| Formula | Space group | System | Functional | Result |
|---|---|---|---|---|
| In3AlO6 | P-6m2 | - | DFT (PBEsol) | lowest zone-center optical phonon frequency (negative if imaginary) 77.22 cm-1; ε_∞ (isotropic average) 4.535; orientationally averaged refractive index in the long-wavelength limit 2.130 |
| monoclinic Tl3In2Cl2Br3 | No. 8 | (001) in-plane biaxial strain of +2.4%, no out-of-plane cell relaxation | DFT (PBEsol) | lowest zone-center optical phonon frequency (negative if imaginary) 22.70 cm-1 |
| rhombohedral ZrTe2 (zirconium ditelluride) | No. 166 | ε_[11-20] = +1.2%, uniaxial | HSE06+D3(BJ) | lowest zone-center optical phonon frequency (negative if imaginary) 105.0 cm-1 |
| Ag2GeTe3 | Cmc21 | - | DFT (PBEsol) | lowest zone-center optical phonon frequency (negative if imaginary) 20.30 cm-1 |
| monoclinic SnSiGe2 | No. 12 | - | PET-OMAD-S (machine-learned potential) | lowest zone-center optical phonon frequency (negative if imaginary) 41.46 cm-1 |
| tetragonal TaAgZn2 | No. 99 | - | DFT (PBEsol) | lowest zone-center optical phonon frequency (negative if imaginary) 97.74 cm-1; ρ_ph(300 K) in the ab plane 9.280 μΩ-cm; phonon-limited resistivity along the c axis at 300 K 15.90 μΩ-cm; dimensionless electron–phonon coupling λ_el-ph 0.242; electron mean free path (EMFP) at 300 K 13.24 nm |
| triclinic SrAu2SiS3Se | No. 1 | - | DFT (PBEsol) | lowest zone-center optical phonon frequency (negative if imaginary) 27.76 cm-1 |
| tetragonal Pd2AuZn3 | No. 123 | under an applied pressure of 10 GPa | DFT (PBEsol) | lowest zone-center optical phonon frequency (negative if imaginary) 73.71 cm-1 |